[r²SCAN-D4/SMD//B3LYP-D4] the aqueous cleavage of the Si-C bond of SiF3-CH3 (a cluster model of a low-k organosilicate) by water, 4 further explicit waters, in pure water, associative path (remark: this method missed its lab check; the change with temperature is unreliable): log10 of the reaction rate per bond in 1/s from the Eyring equation for pure water at 80 °C = -8.2, log10 of the reaction rate per bond in 1/s from the Eyring equation for pure water at 160 °C = -6.1
[r²SCAN-D4/SMD//B3LYP-D4] aqueous cleavage of the Si-O bond of SiF2-O in the ring SiF2O(SiH2O)4 (a cluster model of SiO2) by water (helped by H3PO4), with 3 extra explicit water molecules and 1 M etchant, via an associative route (remark: this method missed its lab check; the change with temperature is unreliable): log10(k_Eyring/s⁻¹) per bond at 80 °C with 1 mol/L etchant = 3.3, log10(k_Eyring/s⁻¹) per bond at 160 °C with 1 mol/L etchant = 2.9
[LC-ωPBE-D3(BJ)/SMD//B3LYP-D4] aqueous cleavage of the Si-F bond of Si(OSiH3)3-F (a cluster model of fluorinated SiO2) by HO2⁻ (keeping its O-O bond), with 3 extra explicit water molecules and 1 M etchant, via an associative route (remark: this method missed its lab check; the change with temperature is unreliable): log10(k_Eyring/s⁻¹) per bond at 80 °C with 1 mol/L etchant = 6.4
[r²SCAN-D4/SMD//B3LYP-D4] the aqueous cleavage of the Al-O bond of [Al(OH)(H2O)4-OH2]²⁺ by water, 3 further explicit waters, in pure water, water exchange (remark: this method missed its lab check; the change with temperature is unreliable; continuum solvation is poor at so high a charge; ωB97M-V's barriers on metals are below measured ones): log10 of the reaction rate per bond in 1/s from the Eyring equation for pure water at 80 °C = 7.8, log10 of the reaction rate per bond in 1/s from the Eyring equation for pure water at 160 °C = 9.0
[ωB97M-V/C-PCM//B3LYP-D4] the aqueous cleavage of the Si-Si bond of SiH2(OH)-Si(OH)3 (a cluster model of silicon) by F⁻, 3 further explicit waters, etchant at 1 mol/L, associative path (remark: this method missed its lab check; the change with temperature is unreliable): log10(k_Eyring/s⁻¹) per bond at 80 °C with 1 mol/L etchant = 2.9
[ωB97M-V/C-PCM//B3LYP-D4] the aqueous cleavage of the Ta-O bond of TaO(OH)2-OTaO(OH)2 (a cluster model of Ta2O5) by HBr, 3 further explicit waters, etchant at 1 mol/L, its parts already together, a path on which the metal first binds the new group (remark: this method missed its lab check; the change with temperature is unreliable; the metal has fewer neighbors than in many solids, so may react far more easily than its film; the metal may hold too few waters; ωB97M-V's barriers on metals are below measured ones; forms with a further bridge, which can be much lower, were left out): log₁₀(k_TST/s⁻¹) per bond (80 °C, [preassociated etchant] = 1 M) = 0.5
[ωB97M-V/C-PCM//B3LYP-D4] aqueous B(OH)₂-OSi(OH)₃ + H2O reaction with H₂SO₄ assistance (B-O cleavage, borosilicate glass cluster model), extra explicit H2O: 3, etchant: 1 mol/L, preassociated, mechanism: associative (remark: this method missed its lab check; the change with temperature is unreliable): log₁₀(k_TST/s⁻¹) per bond (80 °C, [preassociated etchant] = 1 M) = 1.5, log₁₀(k_TST/s⁻¹) per bond (160 °C, [preassociated etchant] = 1 M) = 1.6
[LC-ωPBE-D3(BJ)/SMD//B3LYP-D4] Zr-N bond breaking by aqueous HCl etchant on surface-oxidized Zr nitride (surface cluster model ZrF₃-NHZr(OH)₃), reactants plus 3 explicit H2O, preformed etchant complex conc. 1 M, incoming group attaches to the metal first (remark: this method missed its lab check; the change with temperature is unreliable; the metal has fewer neighbors than in many solids, so may react far more easily than its film; the metal may hold too few waters; ωB97M-V's barriers on metals are below measured ones; forms with a further bridge, which can be much lower, were left out): log₁₀(k_TST/s⁻¹) per bond (80 °C, [preassociated etchant] = 1 M) = 3.0
[PBE0-D3(BJ)/SMD//B3LYP-D4] bond-breaking attack by water, assisted by H2NCH2CH2NH2, on the Si–C bond of the low-k SiOCH model cluster Si(OSiH₃)₃–CH₃ in the aqueous phase, with 3 extra explicit water molecules and 1 M etchant, via an associative route (remark: this method missed its lab check; the change with temperature is unreliable): log10(k_Eyring/s⁻¹) per bond at 80 °C with 1 mol/L etchant = -11.5
[ωB97M-V/C-PCM//B3LYP-D4] the aqueous cleavage of the Si-O bond of Si(OH)3-OSiH3 (a cluster model of SiO2) by HF with H3O⁺, 3 further explicit waters, etchant at 1 mol/L, its parts already together, associative path (remark: this method missed its lab check; the change with temperature is unreliable): log₁₀(k_TST/s⁻¹) per bond (80 °C, [preassociated etchant] = 1 M) = 0.3
[r²SCAN-D4/SMD//B3LYP-D4] the aqueous cleavage of the Si-N bond of Si(OH)F2-NHSiH3 (a cluster model of silicon nitride) by HF with H3O⁺, 3 further explicit waters, etchant at 1 mol/L, its parts already together, associative path (remark: this method missed its lab check; the change with temperature is unreliable; ωB97M-V's Si-N barriers are far below those from measured etch rates): log₁₀(k_TST/s⁻¹) per bond (80 °C, [preassociated etchant] = 1 M) = 4.6
[LC-ωPBE-D3(BJ)/SMD//B3LYP-D4] attack of water that breaks the Si–Si bond of the SiGe cluster model SiH₂(OH)-Si(SiH₃)₂GeH₃ in the aqueous phase, direct reaction in pure water with 3 more waters included explicitly, no intermediate adduct (remark: this method missed its lab check; the change with temperature is unreliable): log10 of the reaction rate per bond in 1/s from the Eyring equation for pure water at 80 °C = -1.7, log10 of the reaction rate per bond in 1/s from the Eyring equation for pure water at 160 °C = -0.6
[ωB97M-V/C-PCM//B3LYP-D4] aqueous oxidation of the Ge-Si bond of GeH2(SiH3)-SiH3 (a cluster model of SiGe) by peracetic acid with HF, one-step oxidation mechanism, with 3 additional explicit waters, etchant as a preformed complex at 1 M (remark: this method missed its lab check; the change with temperature is unreliable; ωB97M-V's barriers for Ge and SiGe are far above those from measured etch rates): log₁₀(k_TST/s⁻¹) per bond (80 °C, [preassociated etchant] = 1 M) = -5.9
[ωB97M-V/C-PCM//B3LYP-D4] Ge–O scission in SiGe oxide by F⁻(aq) (cluster model: GeF₃-OSiH₃), with 3 extra explicit water molecules and 1 M etchant, via an associative route (remark: this method missed its lab check; the change with temperature is unreliable): log10(k_Eyring/s⁻¹) per bond at 80 °C with 1 mol/L etchant = 4.3
[LC-ωPBE-D3(BJ)/SMD//B3LYP-D4] Si–N scission of a water-solvated silicon nitride cluster (Si(NH₂)₃-NHSi(NH₂)₃) by HF in combination with the H₃O⁺ cation, extra explicit H2O: 3, etchant: 1 mol/L, preassociated, mechanism: associative (remark: this method missed its lab check; the change with temperature is unreliable; probably overstates the barrier, as another protonated group would leave first; ωB97M-V's Si-N barriers are far below those from measured etch rates): log₁₀(k_TST/s⁻¹) per bond (80 °C, [preassociated etchant] = 1 M) = 4.6
[r²SCAN-D4/SMD//B3LYP-D4] water-only wet etch step on an oxidized Ti nitride surface (cluster Ti(OH)₃-NHTi(OH)₃, Ti-N bond hydrolyzed), pure-water hydrolysis, 3 explicit water molecules added (remark: this method missed its lab check; the change with temperature is unreliable; the metal has fewer neighbors than in many solids, so may react far more easily than its film; the metal may hold too few waters; ωB97M-V's barriers on metals are below measured ones; forms with a further bridge, which can be much lower, were left out): log10 of the reaction rate per bond in 1/s from the Eyring equation for pure water at 80 °C = 10.5, log10 of the reaction rate per bond in 1/s from the Eyring equation for pure water at 160 °C = 11.2
[DLPNO-CCSD(T)/CBS//B3LYP-D4 plus ωB97M-V/SMD solvation] the aqueous cleavage of the Si-H bond of Si(SiH3)(OH)2-H (a cluster model of silicon) by F⁻, 3 further explicit waters, etchant at 1 mol/L, associative path (remark: this method missed its lab check; the change with temperature is unreliable): log10(k_Eyring/s⁻¹) per bond at 80 °C with 1 mol/L etchant = -0.5
[LC-ωPBE-D3(BJ)/SMD//B3LYP-D4] cleavage of the Si–Si bond in the Si cluster model SiH₂F-SiH₃ by HF in water, with 3 extra explicit water molecules and 1 M etchant, via an associative route (remark: this method missed its lab check; the change with temperature is unreliable): log10(k_Eyring/s⁻¹) per bond at 80 °C with 1 mol/L etchant = -2.9
[PBE0-D3(BJ)/SMD//B3LYP-D4] Si–Si oxidation reaction between the HO₂⁻ anion and the Si(SiH₃)₂(OH)–SiH₃ molecular cluster model of silicon in water, reactants plus 2 explicit H2O, etchant conc. 1 M, multistep oxidative route (remark: this method missed its lab check; the change with temperature is unreliable): log10(k_Eyring/s⁻¹) per bond at 80 °C with 1 mol/L etchant = 7.8
[ωB97M-V/C-PCM//B3LYP-D4] W-O bond breaking by H₂SO₄(aq) in WO₃ modeled as a WO₂(OH)-OWO₂OH cluster, reactants plus 3 explicit H2O, preformed etchant complex conc. 1 M, incoming group attaches to the metal first (remark: this method missed its lab check; the change with temperature is unreliable; a lower path may exist; the metal has fewer neighbors than in many solids, so may react far more easily than its film; the metal may hold too few waters; ωB97M-V's barriers on metals are below measured ones; forms with a further bridge, which can be much lower, were left out): log₁₀(k_TST/s⁻¹) per bond (80 °C, [preassociated etchant] = 1 M) = 5.5, log₁₀(k_TST/s⁻¹) per bond (160 °C, [preassociated etchant] = 1 M) = 7.0
[PBE0-D3(BJ)/SMD//B3LYP-D4] aqueous-phase hydrolysis of the Ge-O linkage by water in the Ge(OH)₃-OGeH₃ cluster representing GeO₂, associative mechanism, in pure water, 3 extra water molecules treated explicitly (remark: this method missed its lab check; the change with temperature is unreliable): log10 of the reaction rate per bond in 1/s from the Eyring equation for pure water at 80 °C = 2.1, log10 of the reaction rate per bond in 1/s from the Eyring equation for pure water at 160 °C = 2.2
[PBE0-D3(BJ)/SMD//B3LYP-D4] the aqueous cleavage of the Ge-H bond of GeH(GeH3)2-H (a cluster model of germanium) by OH⁻, no further explicit waters, etchant at 1 mol/L, direct path with no adduct (remark: this method missed its lab check; the change with temperature is unreliable; rough, as its top isn't a saddle; with so few waters the separated reactants lie too high, so the etchant seems too reactive; ωB97M-V's barriers for Ge and SiGe are far above those from measured etch rates): log10(k_Eyring/s⁻¹) per bond at 80 °C with 1 mol/L etchant = -0.2
[r²SCAN-D4/SMD//B3LYP-D4] H₃PO₄-assisted Si(OH)₃-N(SiH₃)₂ + H2O reaction (aqueous Si–N cleavage, silicon nitride cluster model), with 3 extra explicit water molecules and 1 M etchant, via an associative route (remark: this method missed its lab check; the change with temperature is unreliable; ωB97M-V's Si-N barriers are far below those from measured etch rates): log10(k_Eyring/s⁻¹) per bond at 80 °C with 1 mol/L etchant = 0.3, log10(k_Eyring/s⁻¹) per bond at 160 °C with 1 mol/L etchant = 0.5
[LC-ωPBE-D3(BJ)/SMD//B3LYP-D4] aqueous oxidation of the Si-H bond of Si(OSiH3)3-H (a cluster model of silicon's native oxide) by HOCl, reactants plus 3 explicit H2O, etchant conc. 1 M, multistep oxidative route (remark: this method missed its lab check; the change with temperature is unreliable): log10(k_Eyring/s⁻¹) per bond at 80 °C with 1 mol/L etchant = -9.6